Calculated properties

r2SCAN predicts that Hf2NiGe2 [C2/m] has an energy of formation of -0.73 eV/atom.
r2SCAN gives Ni2W [Immm] an energy of formation of -0.04 eV/atom.
r2SCAN predicts that Rb4BiScI10O30 [C2] has an energy of formation of -0.86 eV/atom.
r2SCAN0 gives ZrHf7O16 [P1] an energy of formation of -3.87 eV/atom.
r2SCAN gives Ba3Pb2B3O9Br [C2221] an energy of formation of -2.57 eV/atom.
r2SCAN0 predicts that HfZr15O32 [P1] has an energy of formation of -3.82 eV/atom.
r2SCAN predicts that Cr2LaCaO6 [Pmn21] has an energy of formation of -2.94 eV/atom.
r2SCAN predicts that Ti3ON [C2/m] has an energy of formation of -1.93 eV/atom.
r2SCANh predicts that Ag5LaF8 [I-4m2] has an energy of formation of -2.12 eV/atom.
revTPSS predicts that Heusler MgNi2In [Fm-3m] has an energy of formation of -0.18 eV/atom.
r2SCAN predicts that VNb15Sr24O64 [R3m] has an energy of formation of -3.14 eV/atom.
r2SCAN predicts that Ba2TlSbO6 [Fm-3m] has an energy of formation of -2.11 eV/atom.
r2SCAN+U predicts that V3Th2KO12 [C2/c] has an energy of formation of -3.05 eV/atom.
r2SCAN+rVV10 gives Bi3Ca5O [I4/mcm] an energy of formation of -1.55 eV/atom.
r2SCAN predicts that InSc2N [P63/mmc] (nonmagnetic calculation) has an energy of formation of -1.25 eV/atom.
r2SCAN predicts that ScZrMnCo3 [R3m] has an energy of formation of -0.26 eV/atom.